ωB97M-V//r²SCAN+rVV10 run on benzaldehyde adsorbed on amorphous SiO2 with 4.1 F per nm², not dissociated, surface concentration 0.69E14 cm-2 (remark: not checked against measurements; one small patch, and a learned potential made the glass; the surface is metastable, as it has a lower form) finished: Ead (negative values indicate attraction to the surface) = -0.88 eV